Simulation summary

We ran DFT-r2SCAN on SrAl2S4 (I422) and found that its total magnetic moment per atom is 0.00 μB/atom.